DFT results

interstitial H in amorphous InGaZnO4 (cooled at 270 K/ps), 168-atom sample no. 7 / HSE06 (relaxed in HSE06) + transition-state theory with r²SCAN prefactors (remark: a learned potential made the glass; the activation energy is too high, to judge by measurements) / lg(D_0 / cm² s⁻¹), charge state +1, Arrhenius fit over 100–400 °C: -0.9